Task: estimate the r2SCAN on r2SCAN+rVV10 geometries result for an unsupported 8-cation-layer Hf₀.₅Zr₀.₅O₂ (112) slab cleaved from the tetragonal P42/nmc phase (Miller indices referred to a 3.6 × 3.6 × 5.2 Å cell, alternating Hf and Zr planes, 5 H₂O adsorbed per 37 Å² cell on each surface) (remark: not checked against measurements).
Answer: parent-crystal ΔE vs. bulk monoclinic (P21/c) 114.1 meV per cation

Q: What does PBEsol on r2SCAN+rVV10 geometries give for a Pbcn ZrO₂ (010) slab in vacuum (5 cation layers) (5.0 x 5.6 x 5.2 Å reference cell for hkl, uncovered surfaces) (remark: not checked against measurements)?
A: The parent-crystal ΔE vs. bulk monoclinic (P21/c) is 159.5 meV per cation.

Q: What does HSE06 on r2SCAN+rVV10 geometries give for an antipolar o-HfO₂ (201) film (Pbca, freestanding, 3 cation layers thick) (10.0 x 5.2 x 5.0 Å reference cell for hkl, uncovered surfaces) (remark: not checked against measurements)?
A: The parent-crystal ΔE vs. bulk monoclinic (P21/c) is 57.8 meV per cation.